DFT results

According to PET-OMat-S (machine-learned potential), Sc₃V₃Tl₂C₂ (P-4m2, No. 115) has a V/N of 16.2 Å³/atom.
According to GGA-PBEsol, BaSrHfZrO6 (P42/mmc) has a V/N of 14.2 Å³/atom.
According to GGA-PBEsol, Zr₃MoC₄ (C2/m, No. 12) has a V/N of 12.0 Å³/atom.
At the GGA-PBEsol level, VW₂MoSi₈ (Cmmm, No. 65) shows a V/N of 13.2 Å³/atom.